Q: What does r²SCAN give for Ca3RhBi3 (P-6m2)?
A: The cell volume per atom is 29.4 Å³/atom.

Q: What does r²SCAN+rVV10 give for PtSnO4(CO2) (P63mc)?
A: The cell volume per atom is 13.3 Å³/atom.

Task: estimate the r²SCAN+rVV10 result for the bismuth niobium oxide Bi₃NbO₃ (P1̄, triclinic) (spin-unpolarized).
Answer: cell volume per atom 22.0 Å³/atom

Task: estimate the r²SCAN result for intermetallic HfMnZn₂ (P3̄m1, trigonal).
Answer: cell volume per atom 15.9 Å³/atom